DFT results

compound, symmetry, case, functional, remark, result
"Mo(110), with half a layer of O in threefold hollows (2×1)", -, "N atom (bonded to 2 C and Si) of intact adsorbed SiH3(NMe2), coverage 0.89 per nm²", RPBE ΔSCF on r2SCAN+rVV10 geometries, "not checked against measurements; at best metastable, as a reacted form is lower", "core-level N 1s binding-energy shift (relative to N bonded to 2 C and Si in gaseous SiH3(NMe2), after adding the adsorbate-free surface's work function) -0.69 eV"
oxygen vacancy with incorporated hydrogen near the interface between amorphous SiO₂ and the amorphous InGaZnO₄ beneath it, -, distance from interface 2 into the amorphous SiO₂: 5.6 Å, HSE, one site in one model; shallow levels aren't counted; the passivant doesn't stay bonded at the defect, "stable defect charge at EF − EV = 0, with EV that of a-InGaZnO₄ 3 e; stable charge q with the Fermi energy at the amorphous InGaZnO₄ conduction-band edge 1 e"
TaN(001)/a-SiO₂/TaN(001) stack with 4.0 excess O nm⁻² and an interstitial F, -, "1.7 Å from the outermost atomic plane of the electrode at interface 1, 8.0×10¹³ cm⁻²", LAK, one site in one model, number of electrons transferred from the defect to the electrode (Bader) -0.53; charge state of the F atom by Bader charge partitioning -0.73 e
O₃ on ruthenium(10-15) with a chd precoverage of 1.2 per nm², -, "1.69 nm² cell, chd: 1,3-cyclohexadiene", rev-vdW-DF2, "includes a transfer of charge that depends on the cell, and is probably overstated; an adsorbed state may be short-lived; only a state on top of the layer, and a chemisorbed one may have been missed; it may split as it lands", net QTAIM charge on the adsorbate -0.40 e; Δφ on adsorption 0.87 eV; ω_max of the adsorbate (harmonic) 1055 cm⁻¹
rutile TiO₂, -, "rhodium replacing titanium, total spin moment of 3 μB in the +2 charge state and 2 μB in the +1 charge state", HISS, "the carrier changes its orbital on the way; depends on the cell's size; the host also self-traps holes; from an extrapolated curve; such barriers missed their lab check, and real ones can be far lower", "hole capture barrier Eb (classical, CCD, initial charge state q = +1) 0.11 eV; ΔEb for h⁺ capture (Marcus), initial charge state +1 0.03 eV"
thallium-doped 3C-SiC (F-43m) with [Tl_C] = 7.6×10²⁰ cm⁻³ (1.56% of that sublattice), -, "non-SOC calculation, ordered array of neutral impurities, host at its undoped r2SCAN lattice constants", TASK on r2SCAN geometries, not checked against measurements, "computed average majority-spin Tl p-level energy in the gap above the valence-band edge 1.55 eV; computed majority-spin Tl p gap-level bottom above the VBM 1.18 eV; computed top of the majority-spin Tl p impurity band in the band gap, measured from the valence band maximum 1.86 eV; in-gap Tl p-level filling (majority spin) 100 %; Tl site projection of the spin-majority Tl p-derived gap state 31 %"
"acetic acid adsorbed on fluorinated α-Al2O3(0001), with 5.1 terminal F and 5.1 bridging F per nm²", -, 0.73 intact molecules per nm², RPBE-D3//r2SCAN+rVV10, not checked against measurements; a bond of the surface opens, "adsorption energy, negative when adsorption is favourable -1.45 eV"
amorphous indium gallium oxide with an atomic In:Ga ratio of 2:1, -, "In atom (bonded to 5 O; to 4 O without the defect; 3.97 Å from the defect) at an O vacancy with one H 4.4 Å away (charge +1; as H on metal; the missing O was bonded to 1 In and 2 Ga; the metals nearest to the vacant site are Ga at 2.1 Å, Ga at 2.5 Å, In at 2.7 Å, In at 3.1 Å and Ga at 3.2 Å)", HSE06 on r2SCAN geometries, "such values missed their lab check, which had only other elements; a learned potential made the glass", quadrupole coupling constant C_Q of ¹¹⁵In -359 MHz
OH-terminated α-cristobalite SiO₂(101) bearing 4.9 single Si–OH groups per square nanometer, -, "C atom (in C3MnO3; bonded to O and Mn; one of 3 alike) of the adsorbed product of the step O-H* + Mn(MeCp)(CO)3 → O-Mn(CO)3* + MeCpH, coverage 0.61 × 10¹⁴ cm⁻²", r2SCAN on r2SCAN+rVV10 geometries, the product may have lower forms, Bader charge on C in the ground state 0.93 e; range of initial-state C 1s core-level shifts among like atoms (max − min) 0.12 eV
H_i in a-In-Zn-O (In:Zn = 5:1), -, independent structural model 7 with 174 atoms, HISS + transition-state theory with r2SCAN prefactors, "a learned potential made the glass; the activation energy is too high, to judge by measurements", "log10 of the diffusion prefactor in cm²/s (charge +1, 100 to 400 °C) -0.9"
wurtzite GaN, -, "pair made of cadmium replacing gallium and arsenic replacing nitrogen, charge 0, spin 1/2, about Cs symmetry, nucleus: N with 3 Ga at 1.90 to 1.92 Å and 1 Cd at 2.12 Å, 3.47 Å from the atom with the most spin, mean of 3 alike", HSE, -, p contribution to the site's PAW-sphere spin magnetisation 0.049 electrons
O_i near the a-Al₂O₃/a-SiO₂ interface, -, "distance to interface 2 = 0.9 Å, in a-Al₂O₃, CN(Al) = 4 at q = +2, CN(Al) = 4 at q = -2", HSE, one site in one model; the defect moves or rebonds away from this site; this method missed its lab check, "isotropic 17O hyperfine splitting constant of the atom bearing the most spin density, in the +1 charge state -55.5 MHz"
the gas-phase ligand exchange WH2Cl3 + SiH4 → WH3Cl2 + SiH3Cl, -, -, r2SCAN-D4//ωB97X-D3(BJ), not checked against measurements; a structure keeps a stray imaginary mode; strong spin-orbit coupling is left out, molar reaction enthalpy ΔrH at T = 298 K 24.6 kJ mol⁻¹
In₂O₃ with an amorphous structure, -, "O atom (bonded to 4 In; 3.58 Å from the defect) at interstitial H (charge +1; as a hydroxyl; nearest metals In at 2.6 Å, In at 2.7 Å, In at 2.7 Å, In at 2.9 Å and In at 2.9 Å)", r²SCAN, such values missed their lab check; a learned potential made the glass, oxygen-17 quadrupolar coupling C_Q 1.31 MHz; η (EFG) 0.83
B-Nb₂O₅, -, interstitial cobalt atom, r²SCAN, -, "net atomic charge of Co from Bader analysis, defect charge state +7 1.79 e; net atomic charge of Co from Bader analysis, defect charge state +5 1.76 e; net atomic charge of Co from Bader analysis, defect charge state +4 1.68 e; net atomic charge of Co from Bader analysis, defect charge state +3 1.50 e; net atomic charge of Co from Bader analysis, defect charge state +2 1.40 e; net atomic charge of Co from Bader analysis, defect charge state +1 1.11 e"
"reconstruction of the F-bearing fluorinated (-111) facet of m-HfO₂, after HF adsorption (3.1 molecules nm⁻²)", -, "reaction HF(g) → HF(surface, split or whole), 1.31 nm² surface cell", RPBE//r2SCAN+rVV10, "not checked against measurements; a rebuilt layer, which a real surface needn't reach", average reaction energy from zero to this coverage -0.94 eV; mean reaction energy between 1.5 nm⁻² and this coverage -0.88 eV
amorphous In-Zn oxide (In:Zn = 2:1), -, "O atom (bonded to 3 In and 1 Zn; 3.28 Å from the defect) at interstitial H (charge -1; as H on metal; nearest metals In at 1.8 Å, In at 1.9 Å, Zn at 2.9 Å, In at 3.0 Å and In at 3.2 Å)", HSE06 on r2SCAN geometries, such values missed their lab check; a learned potential made the glass; usually not the lowest form at this charge, oxygen-17 quadrupolar coupling C_Q 2.87 MHz
the gas-phase ligand exchange Ti(N(CH3)2)2Cl2 + AlH3 → TiH(N(CH3)2)2Cl + AlH2Cl, -, -, ωB97X-D3(BJ), -, R_Ti–Cl (reacting bond in reactant 1) 2.23 Å; BO_Mayer(Ti–Cl) of the reacting bond in reactant 1 1.03; Hirshfeld stockholder charge of the first reactant's titanium atom 0.45 e; reacting Al-H bond distance in reactant 2 1.59 Å; Mayer bond order of the second reactant's reacting aluminum–hydrogen bond 0.95; Hirshfeld charge on Al in the second reactant 0.49 e
MgO, Fm-3m, "N on O's site next to Ti on Mg's site, charge -1, spin 1, about C2 symmetry, nucleus: O with 5 Mg at 2.03 to 2.14 Å and 1 Ti at 2.19 Å, 2.19 Å from the atom with the most spin, mean of 2 alike", DD-PBE0 on HSE06 geometries, -, isotropic part of the ¹⁷O hyperfine tensor 0.77 MHz; electron–nuclear dipolar coupling constant T for ¹⁷O (A∥ = A_iso + 2T) -1.47 MHz; e²qQ/h for ¹⁷O -0.23 MHz; Voronoi atomic spin population ρ 0.040 electrons
oxygen interstitial (O_i) in a-In-Ga-Zn-O with In:Ga:Zn = 2:1:2, -, "at a site where it rests at charge 0 as a peroxide ion, with O bonded to Ga at 1.97 Å, In at 2.24 Å, and O bonded to Zn at 1.98 Å, Zn at 2.00 Å, Zn at 2.43 Å", HSE, "a learned potential made the glass; not checked against measurements, and a related check on crystals missed; a single hole may be bound too weakly; one site in one model; a lower form exists; includes a lasting rearrangement of the glass", correlation energy U -0.86 eV
interstitial H near the interface of monoclinic ZrO2(001) on amorphous SiO2, -, "0.7 Å into the amorphous SiO2 from interface 1, bonded to 1 O at charge +1, bonded to 1 Si at charge -1", HSE, one site in one model; one charge is only metastable; its depth differs with its charge; this method missed its lab check; includes rebonding, "optical level for charge 0 to +1, above the valence-band maximum of monoclinic ZrO₂ 0.04 eV; structural relaxation energy after vertical charging, q = 0 to q = +1 6.35 eV; mass-weighted displacement ΔQ between charge states +1 and 0 12.6 amu^½ Å"
bare W(110), -, "band of the wag of CH2 bonded to C and Ru (2 modes per cell) at the reacting site after the step Ru(dmbd)(CO)3 → Ru(dmbd)(CO)2* + CO* (dmbd = 2,3-dimethylbutadiene), 1.1 nm² cell", rev-vdW-DF2, not checked against measurements; the product may have lower forms, infrared intensity per cell for polarization perpendicular to the surface 0.1 km/mol
ZrSi₂, Cmcm, "ruthenium replacing silicon, lowest-energy inequivalent site", PBEsol on r2SCAN geometries, not checked against measurements, solution energy of Ru relative to bulk Ru and bulk Si 0.92 eV
amorphous-phase HfAl₂O₅, -, "reaction Hf-O + H2 → Hf-H + H-O of one molecule with one Hf-O bond, lowest located in a site search for this bond type", r2SCAN+rVV10, this method missed its lab check on reaction energies; a learned potential made the glass; the search is unsure in glasses with a metal; the attacked bond doesn't fully break, energy of the product minus that of the free molecule plus the empty glass 0.52 eV
reaction Al(CH₃)₂Cl* → Al(CH₃)Cl* + CH₃* on Al-terminated Al₃Ti(110) whose surface already holds 3.6 N(CH₃)₂ per nm², -, surface cell area 1.4 nm², harmonic transition-state theory on r2SCAN+rVV10//rev-vdW-DF2, "the same calculation in rev-vdW-DF2 missed its lab check on clean surfaces' barriers; the layer rearranges into a higher form than its reference, and a lower one may exist; no saddle, as the path falls straight to the products; may be too fast, as any rise to the separated fragments isn't counted", "log10 of the reactive sticking coefficient at 300 °C, neglecting site blocking by the layer -2.5"
a Si vacancy near the interface of nitrided SiO2 on Si0.75Ge0.25(110) strained to Si, -, "2.7 Å into the Si0.75Ge0.25 from interface 1, at a site bonded to 2 Ge + 2 Si", TASK, one site in one model; a nearby site is lower; a lower state of another sort isn't counted; the defect moves or rebonds away from this site; includes a wider rearrangement of the stack; its rebonding leaves an atom further out short of a bond; the same calculation in HSE06 missed its lab check, "Et − Ev (0/-1), Si₀.₇₅Ge₀.₂₅ 0.65 eV"
heavily Pb-doped Si₃Ge (P-4m2) with 6.25% substitution on the Ge sublattice (7.5×10²⁰ cm⁻³), -, "ordered alloy phase, periodic dopants in the neutral charge state, undoped r2SCAN lattice vectors, spin-orbit effects omitted", r²SCAN, not checked against measurements, "doped-to-undoped conduction band velocity ratio at the filling level for one electron per dopant, corrected for supercell band folding 1; fraction of spectral weight remaining in the unfolded conduction band at the one-electron-per-dopant filling level 98 %; Pb contribution to the conduction band at the energy reached by filling it with one electron per dopant 2.2 %; wavefunction weight of the undoped conduction band on the replaced atom, at the nominal Fermi level for one electron per impurity atom 1.7 %"
TiAl, P4/mmm, "L1_0 structure, deformed only along the normal to (100), lattice in the plane held", GGA-PBEsol, -, true tensile stress at 18% strain 22.0 GPa
C, Fd-3m, "Al on C's site next to interstitial H, net spin 0 μB at charge 0 and 1 μB at charge -1", DD-r2SCAN, the pair isn't bound at some charges, ε(0/−) − Ev 4.37 eV; Ec − ε(0/−) 1.22 eV
the reaction AlH2(N(CH3)2)* → AlH(N(CH3)2)* + H* on Al-terminated D023-ZrAl3(110), -, -, r2SCAN+rVV10//rev-vdW-DF2, the same calculation in rev-vdW-DF2 missed its lab check, activation barrier relative to the adsorbed reactant 0.32 eV; ETS − E(gas-phase reactant) -2.44 eV
4H-SiC, -, "pair made of magnesium replacing silicon and beryllium replacing silicon, 4H polytype, charge 0, spin 1, on the hexagonal site of Si and the hexagonal site of Si, about C1 symmetry, nucleus: C with 4 Si at 1.88 to 1.90 Å, 2.91 Å from the atom with the most spin", PBEsol on HSE06 geometries, may be spin-contaminated, A_iso(¹³C) 4.74 MHz; anisotropic ¹³C HFC A_aniso (A∥ = A_iso + 2A_aniso) 4.79 MHz; Voronoi atomic spin population ρ 0.093 electrons
protolytic elimination of CH₃OH from TaH₃(CH₃O)₂ + H₂ to form TaH₄(CH₃O) in the gas phase, -, -, PBE0-D3(BJ)//ωB97X-D3(BJ), the same calculation in ωB97M-V missed its lab check on activation energies; the saddle lies below the separated products, ΔH‡(298 K) relative to separated reactants on the singlet surface 132.9 kJ mol⁻¹